Computed values

When the (11-20) surface of SrHgPb (space group P63mc) (10.0 Å film) is calculated with HSE06 hybrid DFT, the electron affinity is 3.20 eV.
When a nanosheet of Na2ZrCl6 (space group R-3, rhombohedral) (1 layer) is calculated with HSE06+D3(BJ), the electron affinity is 3.94 eV.
When Se substituting for S in a sheet of ZrS2 (5.56% Se) is calculated with HISS, the electron affinity is 5.00 eV.
When a sheet of Mo2SSeTe2 is calculated with HSE06 hybrid DFT (remark: doubtful), the electron affinity is 3.74 eV.
We ran HSE06 hybrid DFT on the (11-20) surface of Ga2Al3P5 (space group R3m, rhombohedral) (7.7 Å film) and found that its electron affinity is 4.06 eV.
When the (1 0 0) surface of CdHg4Te5 (space group Imm2, orthorhombic) (9.2 Å film) is calculated with GGA-PBEsol, the electron affinity is 4.20 eV.
We ran SCAN on a slab model of the (110) surface of CuGaTe2 (about 8 Å thick) and found that its electron affinity is 3.91 eV.
We ran HSE12 on the (0 1 0) surface of IrSb2 (space group P21/c, monoclinic) (6.6 Å film) and found that its electron affinity is 4.30 eV.
When the (11-20) surface of RbLiGeF6 (space group P312, trigonal) (10.4 Å film) is calculated with HISS+SOC, the electron affinity is 2.55 eV.
When the (11-20) surface of Ga5N2PAs2 (space group R3m, rhombohedral) (3.6 Å film) is calculated with GGA-PBEsol, the electron affinity is 3.60 eV.
We ran GGA-PBEsol on the (1 1 0) surface of LiSb3O4Cl2 (space group Amm2, orthorhombic) (7.5 Å film) and found that its electron affinity is 3.44 eV.
When the (1 0 0) surface of Ba2InO3Cl (space group P4/nmm, tetragonal) (6.3 Å film) is calculated with HISS, the electron affinity is 2.15 eV.
We ran r2SCAN meta-GGA on the (11-20) surface of AlBNP (space group P3m1, trigonal) (4.7 Å film) and found that its electron affinity is 3.81 eV.
We ran DFT-LDA on a nanosheet of rhombohedral CrCl3 (2 layers) and found that its electron affinity is 5.16 eV.
When a Bi_Te center in a sheet of Te2SeO7 (1 in 8) is calculated with HSE06 hybrid DFT, the electron affinity is 7.71 eV.
When a slab model of the (11-20) surface of Li2TlAsI6 (about 11 Å thick (on the ordered crystal's own axes), with Cl for the outermost I) is calculated with r2SCAN meta-GGA (remark: doubtful: a label or description may not fit the structure that was computed), the electron affinity is 4.34 eV.